AlMe2Cl adsorbed on a free monolayer of MoS2 (intact molecule, surface coverage 0.72 nm^-2) was studied in RPA@PBEsol//r²SCAN+rVV10 (remark: not checked against measurements; counts from the monomer, though the vapour can be largely dimers), where its adsorption energy (negative if bound) equals -0.43 eV. Within ωB97M-V//r²SCAN+rVV10, Pt(MeCp)Me3 adsorbed on bare InP(110) (intact molecule, surface coverage 0.68 nm^-2) (remark: the same calculation in r2SCAN+rVV10 missed its lab check; partly dissociated, with a bond stretched by over 18%) is found to have an adsorption energy (negative if bound) of -1.20 eV. ZrCl4 on clean β-Ga2O3(010) (intact molecule, surface coverage 0.73 nm^-2) was studied in RPBE-D3//r²SCAN+rVV10 (remark: not checked against measurements; the surface is metastable, as it has a lower form; at best metastable, as a reacted form is lower in r2SCAN+rVV10; a bond of the surface opens), where its adsorption energy (negative if bound) equals -3.05 eV. surface-bound AlH2Cl on aluminum-terminated Al3Ti(110) was studied in optB88-vdW//rev-vdW-DF2 (remark: the same calculation in rev-vdW-DF2 missed its lab check), where its adsorption energy (negative if bound) equals -1.84 eV and its formation energy (against Al(s), HCl(g) and H2(g)) equals -2.23 eV. Within RPBE//rev-vdW-DF2, surface-bound AlHI2 on aluminum-terminated RuAl(100) (remark: the same calculation in rev-vdW-DF2 missed its lab check) is found to have an adsorption energy (negative if bound) of -2.00 eV and a formation energy (against Al(s), HI(g) and H2(g)) of -3.44 eV. further Cl atom added to Rh(211) with an existing Cl coverage of 3.7 atoms nm⁻² (simulation cell of 1.07 nm² in the surface plane) was studied in optB88-vdW//rev-vdW-DF2 (remark: the same calculation in rev-vdW-DF2 missed its lab check on clean surfaces), where its adsorption energy (negative if bound) equals -3.31 eV and its change in adsorption energy from the clean surface (positive if weaker) equals 0.53 eV. Within RPBE//rev-vdW-DF2, Al(acac)Cl2 adsorbed on Al-terminated θ-CuAl2(001) (acac: acetylacetonate) (remark: the same calculation in rev-vdW-DF2 missed its lab check; an adsorbate has partly split) is found to have an adsorption energy (negative if bound) of -0.39 eV and a formation energy (against Al(s), CH4(g), H2O(g), HCl(g) and H2(g)) of 1.85 eV. NO adsorbed on Si-terminated tetragonal MoSi2(112) was studied in r²SCAN+rVV10//rev-vdW-DF2 (remark: the same calculation in rev-vdW-DF2 missed its lab check; the surface itself rearranges), where its adsorption energy (negative if bound) equals -2.55 eV and its formation energy (against NH3(g), H2O(g) and H2(g)) equals 1.91 eV. GaCl adsorbate on a hydroxylated α-Al2O3(0001) surface with a bridging OH coverage of 15.3 per nm² (intact molecule, surface coverage 0.73 nm^-2) was studied in RPBE-D3//r²SCAN+rVV10 (remark: not checked against measurements; partly dissociated, with a bond stretched by over 18%), where its adsorption energy (negative if bound) equals -0.97 eV. Within rev-vdW-DF2//r²SCAN+rVV10, thiophene adsorbed on hydroxylated monoclinic HfO2(-111), with 2.3 terminal OH and 2.3 bridging OH per nm² (intact molecule, surface coverage 0.76 nm^-2) (remark: not checked against measurements) is found to have an adsorption energy (negative if bound) of -0.70 eV. pyridine adsorbed on bare α-quartz SiO2(0001), closed by siloxane bridges (intact molecule, surface coverage 0.70 nm^-2) was studied in RPA@PBEsol//r²SCAN+rVV10 (remark: not checked against measurements), where its adsorption energy (negative if bound) equals -0.28 eV. Ir(hfac)(CO)2 adsorbed on Ir(111) (hfac: hexafluoroacetylacetonate) was studied in rev-vdW-DF2 (remark: this method missed its lab check), where its adsorption energy (negative if bound) equals -2.85 eV and its formation energy (against Ir(s), CH4(g), H2O(g), HF(g) and H2(g)) equals 11.32 eV. EtI adsorbed on Si(100)-(2×1), with one OH and one H on each dimer, and every OH on the same side of the row (intact molecule, surface coverage 0.85 nm^-2) was studied in r²SCAN+rVV10 (remark: not checked against measurements), where its adsorption energy (negative if bound) equals -0.44 eV. SiH2(NHtBu)2 adsorbed on Ru(0001), with a quarter layer of O in hcp hollows (2×2) (intact molecule, surface coverage 0.57 nm^-2) was studied in rev-vdW-DF2 (remark: not checked against measurements; at best metastable, as a reacted form is lower in r2SCAN+rVV10), where its adsorption energy (negative if bound) equals -1.63 eV. Within RPBE-D3//r²SCAN+rVV10, GaCl3 on wurtzite ZnO(0001) hydroxylated with 5.6 bridging OH per square nanometre (intact molecule, surface coverage 0.92 nm^-2) (remark: not checked against measurements; partly dissociated, with a bond stretched by over 18%; the slab has an unscreened polarization field; counts from the monomer, though the vapour can be largely dimers; at best metastable, as a reacted form is lower in r2SCAN+rVV10; a bond of the surface opens) is found to have an adsorption energy (negative if bound) of -2.73 eV. Within optB88-vdW//rev-vdW-DF2, CH3I adsorbed on the Al/Ir-terminated IrAl(110) surface (remark: the same calculation in rev-vdW-DF2 missed its lab check) is found to have an adsorption energy (negative if bound) of -0.90 eV and a formation energy (against CH4(g), HI(g) and H2(g)) of -0.26 eV.